Calculated properties

Task: estimate the r2SCAN result for zinc-blende Si₀.₅Ge₀.₅ (biaxially strained by -1.5% in the (001) plane, cell otherwise fixed).
Answer: m_h* (harmonic average over directions) 0.166 m_e, total energy per atom referenced to zero strain 6.210 meV/atom and average in-plane stress (tensile positive) -3.174 GPa

Q: What does MACE-MPA-0 (machine-learned potential) give for ordered CdS₀.₅Se₀.₅ [No. 115] (biaxial ε_∥ = -2.4%, (001) plane)?
A: The cell volume per atom is 28 Å^3/atom.

Q: What does MS2 give for ordered Ta₀.₅Nb₀.₅ [No. 221]?
A: The electronic density of states near the Fermi level (within about 0.4 eV) is 1.323 states/eV per atom.

Q: What does GW (G0W0 from LDA) give for cubic K3Sb [Fm-3m]?
A: The calculated VBM–CBM gap is 1.4 eV.
In the lab, it shows a band gap of 1.4 eV (cubic, p-type photocathode).

Task: estimate the PBEsol result for ordered Sc₀.₅Al₀.₅N [No. 129] (biaxial ε_∥ = +2.4%, (001) plane).
Answer: arithmetic mean of the Voigt and Reuss shear moduli 152.0 GPa, VRH Young's modulus 360.9 GPa, stiffness matrix element C11 373.4 GPa, stiffness matrix element C12 15.63 GPa and stiffness matrix element C13 133.8 GPa

Task: estimate the PBEsol result for intermetallic RuNiAl₂ [No. 225].
Answer: formation enthalpy -0.7 eV per atom

Q: What does WC give for CsCl-type AgCd (P = 1.5 GPa)?
A: The calculated VBM–CBM gap is 0.0 eV.
Measurements on AgCd (Pm-3m) at ambient pressure find a band gap of 0 eV (metallic, no gap).

Task: estimate the PBE result for hcp zinc.
Answer: electronic density of states near the Fermi level (within about 0.2 eV) 0.200 states/eV per atom, Drude ħω_p (rms average over x, y and z) 9.119 eV, in-plane Drude plasma frequency 8.400 eV, free-carrier plasma energy in the c direction 10.41 eV, ⟨ρλ⟩ (orientational average) 9.441 10⁻¹⁶ Ω m² and basal-plane ρλ 10.65 10⁻¹⁶ Ω m²
As measured, it has a plasma energy of 10.01 eV and a plasma energy of 10 eV.